| Formula | Space group | Functional | Static dielectric constant κ |
|---|---|---|---|
| orthorhombic ZrGeO4 | #65 | DFT-PBEsol | 24.4 |